DFT results

| Formula | Symmetry | System | Functional | Result | experimental value |
|---|---|---|---|---|---|
| Rb$_2$AgF$_4$ | Cmce | transition: Curie | PBE force theorem | Curie–Weiss temperature from the magnetic force theorem 36 K | - |
| ThZnBiN | P4/nmm | - | HSE | calculated min. direct gap 0.48 eV | - |
| LaCu$_3$Hf$_4$O$_{12}$ | Im$\bar{3}$ | - | r²SCAN | mean atomic volume 12 A^3/atom | - |
| Na2SeO4 | I-42d | - | GGA-PBE | volumetric mass density 2.77 g cm⁻³; E$_{compound}$ − E$_{competing}$ phases 19 meV per atom; energy of cohesion 3.81 eV per atom | Na2SeO4 (orthorhombic, Fddd): density = 3.213 g/cm³ (290.55 K) |